{"formula": "beta-Ga2O3", "case": "nearest-neighbor O(i)–Si(Ga) pair, charge state -1, 4-fold coordinated Ga site, C1 symmetry", "xc": "PBEsol at r2SCAN's lattice", "remark": "the structure may be metastable in r2SCAN", "mean distance from Si to 4 O neighbours (for the defect's Si) [Å]": 1.728, "bond length O-Si (the shortest at the defect) [Å]": 1.705}
{"formula": "amorphous In-Ga-Zn oxide (In:Ga:Zn = 1:3:6)", "case": "metal atom (of those within 4 Å) whose 1s level changes most at an O vacancy (charge +2)", "xc": "r2SCAN ΔSCF", "remark": "not checked against measurements; a learned potential made the glass; most sites include a lasting rearrangement of the glass", "scatter (1σ) of the core-level Ga 2p binding-energy shift (over 7 sites where that is Ga) [eV]": 0.40, "scatter (1σ) of the core-level In 3d binding-energy shift (over 6 sites where that is In) [eV]": 0.25}